{"formula": "Sb4Te3", "sg": "R-3m", "case": "uniaxial [0001] strain of +2.4%, laterally clamped", "xc": "SCAN+rVV10", "E_strain [meV/atom]": 1.991, "tension-positive uniaxial stress [GPa]": 0.773}
{"formula": "Bi8Te3", "sg": "R-3m", "case": "-1.5% biaxial strain in the (0001) plane", "xc": "MACE-MPA-0 (machine-learned potential)", "E_strain [meV/atom]": 2.175, "average of the two in-plane principal stresses (tension taken as positive) [GPa]": -0.644}
{"formula": "ε-iron monosilicide", "case": "under uniaxial strain of -1.5% in the [110] direction", "xc": "DFT (PBEsol)", "E_strain [meV/atom]": 3.063, "tension-positive uniaxial stress [GPa]": -5.919}
{"formula": "ZnCuAgGeTe4", "sg": "I-4", "case": "+1% biaxial strain parallel to (001)", "xc": "SevenNet-0 (machine-learned potential)", "E_strain [meV/atom]": 0.641, "average of the two in-plane principal stresses (tension taken as positive) [GPa]": 0.335}
{"formula": "SrTi3O7", "sg": "P21/m", "case": "-2% uniaxial strain along [100]", "xc": "rigid-ion Morse (force field)", "E_strain [meV/atom]": 2.156, "tension-positive uniaxial stress [GPa]": -2.728}
{"formula": "Ti3InN", "sg": "Pm-3m", "case": "+2.4% biaxial strain in the (111) plane", "xc": "DFT (r2SCAN)", "E_strain [meV/atom]": 7.342, "average of the two in-plane principal stresses (tension taken as positive) [GPa]": 4.153}
{"formula": "Zr3IrCoNiAl3", "sg": "P-6", "case": "+3.6% biaxial strain in the (0001) plane, other dimensions held", "xc": "DFT (PBEsol)", "remark": "doubtful", "E_strain [meV/atom]": 40.87}
{"formula": "tungsten digermanide", "sg": "I4/mmm", "case": "-1.2% biaxial strain parallel to (110)", "xc": "MACE-MPA-0 (machine-learned potential)", "E_strain [meV/atom]": 6.545, "average of the two in-plane principal stresses (tension taken as positive) [GPa]": -5.852}
{"formula": "Nb5B6", "sg": "Cmmm", "case": "+1% biaxial strain parallel to (001)", "xc": "MACE-MPA-0 (machine-learned potential)", "E_strain [meV/atom]": 4.124, "average of the two in-plane principal stresses (tension taken as positive) [GPa]": 5.981}
{"formula": "μ-Co6Nb7", "case": "under uniaxial strain of -1% in the [1-100] direction", "xc": "PET-OMAD-S (machine-learned potential)", "E_strain [meV/atom]": 0.993, "tension-positive uniaxial stress [GPa]": -2.272}
{"formula": "tetragonal strontium tungstate", "case": "applied [001]–[100] shear of +1.5%", "xc": "DFT (PBEsol)", "E_strain [meV/atom]": 0.328, "stress in shear [GPa]": 0.468}
{"formula": "CrB-type molybdenum monoboride", "case": "uniaxial [010] strain of +1.6%, laterally clamped", "xc": "DFT (PBEsol)", "E_strain [meV/atom]": 4.000, "tension-positive uniaxial stress [GPa]": 8.091}
{"formula": "FeRu2LaO6", "sg": "R3", "case": "(0001) biaxial strain, ε∥ = +2.4%, ε⊥ = 0", "xc": "SevenNet-l3i5 (machine-learned potential)", "E_strain [meV/atom]": 16.54, "average of the two in-plane principal stresses (tension taken as positive) [GPa]": 8.798}
{"formula": "NbTi2Te4", "sg": "C2/m", "case": "+0.75% biaxial strain parallel to (001)", "xc": "PET-OMat-S (machine-learned potential)", "E_strain [meV/atom]": 1.006, "average of the two in-plane principal stresses (tension taken as positive) [GPa]": 0.857}
{"formula": "Ag3InSnBi", "sg": "R3", "case": "+3% shear strain between [0001] and [1-100]", "xc": "PET-OMat-S (machine-learned potential)", "remark": "doubtful: the cells may differ in a second way, such as a distortion that only some of them made, so their differences needn't come from the stated change", "E_strain [meV/atom]": -0.001, "stress in shear [GPa]": 0.163}
{"formula": "SnAlCa6O2", "sg": "Fm-3m", "case": "+1.5% biaxial strain parallel to (001)", "xc": "PET-MAD-S 1.6 (machine-learned potential)", "E_strain [meV/atom]": 3.385, "average of the two in-plane principal stresses (tension taken as positive) [GPa]": 1.576}
{"formula": "In4PdNi3Sr4", "sg": "Pm", "case": "+1% biaxial strain parallel to (010)", "xc": "DFT (PBEsol)", "remark": "doubtful", "E_strain [meV/atom]": 0.821}
{"formula": "monoclinic zirconium dioxide", "case": "under uniaxial strain of -1.5% in the [001] direction", "xc": "DFT (r2SCAN)", "E_strain [meV/atom]": 1.498, "tension-positive uniaxial stress [GPa]": -2.341}
{"formula": "Al3Cr", "sg": "I4/mmm", "case": "under uniaxial strain of +1% in the [001] direction", "xc": "MACE-MPA-0 (machine-learned potential)", "remark": "not the ground state", "E_strain [meV/atom]": 0.585, "tension-positive uniaxial stress [GPa]": 1.266}
{"formula": "barium zincate", "sg": "P3121", "case": "-0.8% biaxial strain parallel to (10-10)", "xc": "DFT (r2SCAN)", "E_strain [meV/atom]": 1.030, "average of the two in-plane principal stresses (tension taken as positive) [GPa]": -1.019}
{"formula": "lonsdaleite germanium", "case": "+1.5% biaxial strain parallel to (11-20)", "xc": "rSCAN", "E_strain [meV/atom]": 5.692, "average of the two in-plane principal stresses (tension taken as positive) [GPa]": 2.385}
{"formula": "Al3Ga2BAs6", "sg": "Cm", "case": "-1.2% biaxial strain parallel to (010)", "xc": "GFN1-xTB (tight binding)", "E_strain [meV/atom]": 2.535, "average of the two in-plane principal stresses (tension taken as positive) [GPa]": -1.636}
{"formula": "Ti2Hf3Se9Te", "sg": "P3m1", "case": "under uniaxial strain of -1.5% in the [11-20] direction", "xc": "rev-vdW-DF2", "E_strain [meV/atom]": 1.782, "tension-positive uniaxial stress [GPa]": -1.526}
{"formula": "gallium(III) phosphide", "sg": "R-3m", "case": "applied [11-20]–[1-100] shear of +1.5%", "xc": "GFN1-xTB (tight binding)", "E_strain [meV/atom]": 0.487, "stress in shear [GPa]": 0.453}
{"formula": "Mg6Si2NF", "sg": "Fm-3m", "case": "-1.6% biaxial strain parallel to (111)", "xc": "hybrid DFT (HSE06)", "E_strain [meV/atom]": 4.197, "average of the two in-plane principal stresses (tension taken as positive) [GPa]": -2.786}
{"formula": "Mn2Al", "sg": "I4/mmm", "case": "-0.5% biaxial strain in the (110) plane", "xc": "MACE-MPA-0 (machine-learned potential)", "E_strain [meV/atom]": 0.516, "average of the two in-plane principal stresses (tension taken as positive) [GPa]": -1.481}
{"formula": "AgLi2AsSeS3", "sg": "Cm", "case": "-1.2% biaxial strain parallel to (100)", "xc": "MACE-MPA-0 (machine-learned potential)", "E_strain [meV/atom]": 1.137, "average of the two in-plane principal stresses (tension taken as positive) [GPa]": -0.682}
{"formula": "wolframite-type scandium tantalate", "sg": "P2/c", "case": "uniaxial [010] strain of +2.4%, laterally clamped", "xc": "DFT (PBEsol)", "E_strain [meV/atom]": 4.770, "tension-positive uniaxial stress [GPa]": 5.900}
{"formula": "TaNbMo8", "sg": "P4/m", "case": "+1% biaxial strain in the (100) plane, other dimensions held", "xc": "CHGNet 0.3.0 (machine-learned potential)", "E_strain [meV/atom]": 4.948, "average of the two in-plane principal stresses (tension taken as positive) [GPa]": 4.574}
{"formula": "Sn3Ge4Si3", "sg": "Imm2", "case": "+1.5% biaxial strain in the (001) plane", "xc": "GFN1-xTB (tight binding)", "E_strain [meV/atom]": 2.996, "average of the two in-plane principal stresses (tension taken as positive) [GPa]": 1.198}
{"formula": "CuAgO2", "sg": "P21/c", "case": "applied [100]–[010] shear of +5.4%", "xc": "MACE-MPA-0 (machine-learned potential)", "E_strain [meV/atom]": 3.955, "stress in shear [GPa]": 1.896}
{"formula": "Y5P4Sb", "sg": "R-3m", "case": "-3% biaxial strain parallel to (10-10)", "xc": "PET-OMAD-S (machine-learned potential)", "E_strain [meV/atom]": 21.04, "average of the two in-plane principal stresses (tension taken as positive) [GPa]": -4.960}